Th2FeReB8 (thorium iron rhenium boride) [Amm2] by optB86b-vdW => theoretical bandgap 0.00 eV
AsPS3 [P2_1/c], ultrathin sheet, number of layers: 4 by r2SCAN+D4 => theoretical bandgap 1.97 eV
ZrSn2S6 (zirconium tin sulfide) [C2/m], ultrathin sheet, 1L by rev-vdW-DF2 => theoretical bandgap 0.88 eV
In3P2As [P3m1] by HSE06+D3(BJ) => theoretical bandgap 0.74 eV